| Crystal | Space group | Case | Method | Remark | Result | measured |
|---|---|---|---|---|---|---|
| L12 NbRh3 | - | Pd_Rh, 16.7% Pd doping | HSE06 | - | density of states within about 0.4 eV of the Fermi level 0.469 states/eV per atom | - |
| ordered Zr0.5Ti1.5VSi3 | Pm | Vac_Si^× (next to 4 Si and 8 Ti), 24-atom host supercell | HSE06 | - | density of states within about 0.4 eV of the Fermi level 0.489 states/eV per atom | - |
| L12 Au3Cu | - | W_Au, on 1 of 24 sublattice sites | WC | - | density of states within about 0.4 eV of the Fermi level 0.406 states/eV per atom | - |
| ordered SrSn0.75Si0.25 | Pmm2 | - | PBEsol | - | density of states within about 0.4 eV of the Fermi level 0.472 states/eV per atom | - |
| Fe3Al | Fm-3m | - | PBEsol | - | density of states within about 0.4 eV of the Fermi level 1.050 states/eV per atom; spin polarisation near the Fermi level -17.63 %; largest spin moment on one atom 2.343 μB | ordered moment 2.14 μB (ordered bcc, for Fe, Fe site with eight Fe neighbours) |
| YCo2Ge2 | Cmme | Al_Co (5-fold site), on 1 of 12 sublattice sites | r²SCAN+rVV10 | - | density of states within about 0.4 eV of the Fermi level 0.594 states/eV per atom | - |
| Mg2NiS4 | Imma | - | r²SCAN | - | density of states within about 0.4 eV of the Fermi level 0.452 states/eV per atom | - |
| Mg4IrNiIn2 | P-6m2 | - | r²SCAN | - | density of states within about 0.4 eV of the Fermi level 0.463 states/eV per atom | - |
| PuO2 | Fm-3m | - | HSE06 | doubtful: the cells may be in different spin or electronic states, so their differences needn't come from the stated change | density of states within about 0.4 eV of the Fermi level 0.596 states/eV per atom | - |
| Hf2Cr3Si | P63/mmc | La_Hf, on 1 of 12 sublattice sites | r²SCAN | - | density of states within about 0.4 eV of the Fermi level 0.849 states/eV per atom | - |
| CrB-type NbB | Cmcm | - | HSE06 | - | density of states within about 0.4 eV of the Fermi level 0.196 states/eV per atom | - |
| Pd2Sn | Pnma | Ga_Sn, on 1 of 8 sublattice sites | r²SCAN | - | density of states within about 0.4 eV of the Fermi level 0.315 states/eV per atom | - |
| ordered SrMg0.8Zn0.2 | P4/mmm | - | optPBE-vdW | - | density of states within about 0.4 eV of the Fermi level 0.866 states/eV per atom | - |
| Au3Ag7Sn | P3m1 | Au_Ag^× (next to 7 Ag, 2 Au and 2 Sn), 33-atom host supercell | HSE06 | - | density of states within about 0.4 eV of the Fermi level 0.241 states/eV per atom | - |
| SrNi2Ge | P63/mmc | Cu_Ni, on 1 of 16 sublattice sites | PBEsol | - | density of states within about 0.4 eV of the Fermi level 0.599 states/eV per atom | - |
| CoNi3Cu2 | Pmn21 | - | HSE03 | - | density of states within about 0.4 eV of the Fermi level 0.339 states/eV per atom; spin polarisation near the Fermi level -27.06 %; largest spin moment on one atom 2.156 μB | - |
| AuAsTe | Pnma | neutral As interstitial, 24-atom cell | PBEsol | - | density of states within about 0.4 eV of the Fermi level 0.323 states/eV per atom | - |
| Sc6PtSn2 | P31m | V_Sc^× (13-fold site), 27-atom host supercell | r²SCAN | - | density of states within about 0.4 eV of the Fermi level 1.063 states/eV per atom | - |
| MoSi2 | Pnma | Re substituting for Mo, 12.5% Re | MS-B86bl | - | density of states within about 0.4 eV of the Fermi level 0.120 states/eV per atom | - |
| Ge4Bi3InTe10 | Pm | neutral Ge vacancy (site 3 of 4), 36-atom cell | LDA | doubtful: the average over energy may be far from the value at the Fermi level itself, and can even change the other way | density of states within about 0.4 eV of the Fermi level 0.341 states/eV per atom | - |
| Y8P3S4 | C2/m | V_P^× (site 2 of 2), 30-atom host supercell | PBEsol | - | density of states within about 0.4 eV of the Fermi level 0.408 states/eV per atom | - |
| Cr5B6 | Cmmm | Ni_Cr (site 2 of 3), on 1 of 20 sublattice sites | r²SCAN | - | density of states within about 0.4 eV of the Fermi level 0.591 states/eV per atom | - |
| SnSi5 | Cmc21 | neutral Si-on-Sn antisite, 36-atom cell | HSE06 | - | density of states within about 0.4 eV of the Fermi level 0.017 states/eV per atom | - |
| ordered ZrFe4Si1.5Ge0.5 | Amm2 | - | HSE06 | - | density of states within about 0.4 eV of the Fermi level 0.384 states/eV per atom; spin polarisation near the Fermi level -24.69 %; largest spin moment on one atom 3.075 μB | - |
| TaZnAl2 | P4/mmm | Ta_Zn^×, 32-atom host supercell | PBEsol | - | density of states within about 0.4 eV of the Fermi level 0.415 states/eV per atom | - |
| Pt2Cu3 | P42/m | - | r²SCAN+SOC | - | density of states within about 0.4 eV of the Fermi level 0.581 states/eV per atom | - |
| La3IrAu | Cmcm | neutral Ir vacancy, 30-atom cell | OFR2 | - | density of states within about 0.4 eV of the Fermi level 1.106 states/eV per atom | - |
| PtPd4InGe | P4/mmm | - | SCAN | - | density of states within about 0.4 eV of the Fermi level 0.474 states/eV per atom | - |
| Nb2PtPd9 | P4/mmm | - | M11-L | - | density of states within about 0.4 eV of the Fermi level 0.760 states/eV per atom | - |
| Y6Si2SbTe3 | P-1 | neutral Te vacancy (site 2 of 2), 36-atom cell | BEEF-vdW | - | density of states within about 0.4 eV of the Fermi level 0.338 states/eV per atom | - |
| Ti7VC2N6 | P1 | - | r²SCAN | - | density of states within about 0.4 eV of the Fermi level 0.401 states/eV per atom | - |
| Pd16Te15Cl | P-6m2 | - | LDA | - | density of states within about 0.4 eV of the Fermi level 0.543 states/eV per atom | - |